At the DFT (r2SCAN) level, Cu₂GeMnSe₄ (space group Pmn2₁) shows an electrons per atom (filled shells, Ge 4p) of 2.2, an electrons per atom (filled shells, Se 4p) of 4.7 and a band centre from the valence band top (filled shells, Se 4p) of -3.71 eV.

At the DFT (r2SCAN) level, GaNiV (space group P6₃/mmc) shows a formation energy of -0.3 eV/atom.

At the r2SCAN+rVV10 level, Ba5InTe6 (space group C2/m) shows a volume of 41 Å³/atom.

At the hybrid DFT (HSE06) level, KTlSiF6 (space group P312) shows a theoretical least direct gap of 6.74 eV, a theoretical band gap with spin-orbit coupling of 6.42 eV and a theoretical least direct gap with spin-orbit coupling of 6.42 eV.

According to r2SCAN+rVV10 shifted to the HSE06 gap, DB-TTF (C₁₄H₈S₄) (space group P1̄) has a refractive index at 589 nm (perpendicular to the bc plane) of 1.74, a refractive index at 589 nm (at 53° from b) of 2.05 and a refractive index at 589 nm (at 36° from c) of 2.55.

At the DFT (r2SCAN) level, AlCo₆Ge (space group P4/mmm) (remark: metallic, and in good metals electrons carry most of the heat) shows a bulk over shear modulus of 2.37, a longitudinal sound speed of 5.57 km/s, a transverse sound speed of 2.89 km/s, a mean sound speed of 3.24 km/s, a Debye temperature of 426 K and a minimum lattice thermal conductivity of 1.2 W/(m K).

According to DFT (r2SCAN), AuCa₂MgN (space group P4/mmm) has a colour CIELAB (L*) of 53, a colour CIELAB (a*) of 0.00, a colour CIELAB (b*) of -10 and a colour CIELAB (C*) of 10.

At the DFT (r2SCAN) level, CaYIrGe2 (space group C2/m) shows an electrons per atom (filled shells, Y 4d) of 2.1, a band centre from the Fermi level (filled shells, Y 4d) of -2.55 eV, an electrons per atom (filled shells, Ir 5d) of 8.2, a band centre from the Fermi level (filled shells, Ir 5d) of -2.68 eV, an electrons per atom (filled shells, Ge 4s) of 1.5 and a band centre from the Fermi level (filled shells, Ge 4s) of -8.75 eV.